Within HSE06-D3(BJ)//r2SCAN+rVV10 with a CCSD(T) cluster correction, the etch step (*Si)(*SiH)2SiH + HCl(g) → (*SiH)2SiHCl + *SiH (HCl breaking the Si-Si back bond) on Si(110) surface with each topmost Si atom bonded to one H atom (1.25 nm² cell) (remark: not checked against measurements) is found to have an adsorption energy E_ads before reaction (negative = exothermic) of -0.14 eV and an energy change on forming the product from the separated reactants of -0.34 eV.